Calculated properties

With transition-state theory on rev-vdW-DF2//r²SCAN+rVV10, we obtain for the reaction N-H* + Ru(cymene)(chd) → N-Ru(cymene)(chd·H)* (Ru(cymene)(chd) = (1,3-cyclohexadiene)(p-cymene)ruthenium) at a full inhibitor layer of acetylacetone (enol) (bound by Hacac + NH2* → C5H7O2* + NH3; 3.4 per nm²), less one molecule per cell, on amorphous Si3N4 surface with 4.3 NH2 nm⁻² and 4.3 NH nm⁻² (10 Pa gas pressure, 1.16 nm² cell) (remark: not checked against measurements; a higher saddle may lie on the way; a spectator ligand has slipped on or left its metal; crowded by its periodic images; from a constrained structure, not a true saddle; its edge-sharing tetrahedra may be unusually reactive; one patch of a glass that a learned potential made; the slab has a lower form; with estimated vibrations) a decadic logarithm of the rate coefficient in s⁻¹ for reaction out of the adsorbed state at 250 °C of -31.6.
With transition-state theory on rev-vdW-DF2//r²SCAN+rVV10, we obtain for the reaction Ru(tmm)(CO)3 → Ru(tmm)(CO)2* + CO* (Ru(tmm)(CO)3 = tricarbonyl(trimethylenemethane)ruthenium) at a full inhibitor layer of methanesulfonic acid (bound by MeSO3H → CH3SO3* + ½ H2; 5.4 per nm²), less one molecule per cell, on Cu(111) (clean surface) (10 Pa gas pressure, 1.48 nm² cell) (remark: not checked against measurements; from a constrained structure, not a true saddle; the inhibitors move aside, over an unknown barrier; the reference layer relaxed to a lower form; with estimated vibrations) a decadic logarithm of the rate coefficient in s⁻¹ for reaction out of the adsorbed state at 250 °C of -7.8.